Simulation summary

formula  method  remark  reaction energy at infinite separation of the adsorbed species [eV]
CH2C(O)CHC(C)O* → CH2C(CH)O* + CCO* on Ru(0001)  optB88-vdW//rev-vdW-DF2  not checked against measurements  0.12